DFT results

* Ni(EtCp)2 adsorbed on Ni/Si-terminated NiSi(010) (axes b < a < c): rev-vdW-DF2 shortest bond from adsorbate C to surface Si 1.97 Å, longest C-C bond length within the adsorbate 1.56 Å, longest Ni-C bond length within the adsorbate 2.15 Å
* CH adsorbate on RuSi(110) in the CsCl structure, terminated by both Ru and Si, carrying 14.4 preadsorbed Si per nm², A = 0.97 nm²: rev-vdW-DF2 (remark: the surface itself rearranges; an adsorbed state may be short-lived) shortest bond from adsorbate C to surface Si 1.89 Å, C-H bond length within the adsorbate 1.10 Å
* CH$_3$C(CH$_2$)(CH$_3$)N adsorbate on the silicon-terminated (10-12) face of TaSi$_2$ already covered by 15.7 additional silicon atoms per square nanometer, A = 1.53 nm²: rev-vdW-DF2 (remark: the layer rearranges into a lower form than its reference; the layer has a lower arrangement that the search missed; the layer is metastable) shortest bond from adsorbate C to surface Si 1.93 Å, shortest bond from adsorbate N to surface Si 1.74 Å, longest C-C bond length within the adsorbate 1.57 Å, C-N bond length within the adsorbate 1.49 Å
* cyclo[CCHCHCHCH] adsorbed on Si-terminated Mo3Si(110) precovered with 20.7 Si per nm², A = 1.35 nm²: rev-vdW-DF2 (remark: the surface itself rearranges; the layer rearranges into a lower form than its reference; an adsorbed state may be short-lived; the layer is metastable) shortest bond from adsorbate C to surface Si 1.87 Å, longest C-C bond length within the adsorbate 1.50 Å, longest C-H bond length within the adsorbate 1.10 Å